First-principles data

| crystal | space group | case | theory | remark | result |
|---|---|---|---|---|---|
| Ba₃P₂O₈ | No. 166 | (0001)-oriented surface | DFT (r2SCAN) | - | surface energy σ 0.43 J/m2 |
| KCd4ScTe6 | P-3m1 | - | DFT (r2SCAN) | - | G-modulus 14 GPa; elastic modulus (E) 38 GPa |
| AlB₂ | No. 191 | gap: HSE06 | an index that was given by hand | with an index that was given by hand | mask's best-focus shift between two pitches 5.4 nm; layer thickness d (OD = 3, λ = 193 nm) 43 nm; contrast for dense lines and spaces on the mask 96.7 %; Re(ñ) of the film at 193 nm 2.56; k (film, λ = 193 nm) 2.35 |
| Cs₃Ge | No. 5 | - | DFT (r2SCAN) | - | ΔEf -0.12 eV atom⁻¹ |
| RbTaN2 | I-42d | - | r2SCAN with the gap of HSE06, with independent particles | - | k (film, λ = 248 nm) 1.56; Re(ñ) of the film at 248 nm 1.94 |
| CsNaY3(O2)F9 | P1 | (210) surface | r2SCAN+rVV10 | perhaps lowered by a distortion | surface energy σ 0.60 J/m2 |
| Re₂TaTi | No. 123 | (1 1 1)-oriented surface | DFT (r2SCAN) | - | work function Φ 4.70 eV |
| AuAgSe | No. 70 | - | r2SCAN+D4 | - | density of states at the Fermi level 0.01 per eV per atom |